Compound & Symmetry & System & Method & Remark & Result \\
\hline
Ba$_{3}$Zn$_{4}$Ga$_{2}$ & C2/m, monoclinic & $\mathrm{V_{Zn}}^{0}$ center (next to 2 Ga and 1 Zn), relative to the pure elements, supercell of 27 atoms & DFT-PBEsol & - & formation energy 0.8 eV \\
CaMg$_{5}$Sn$_{6}$ & - & (010)-oriented film, thickness ≈ 14 Å, indexed as {110} in the underlying tetragonal cell, Ag substituted for the outermost Mg & DFT-r2SCAN & doubtful & work function φ 4.3 eV \\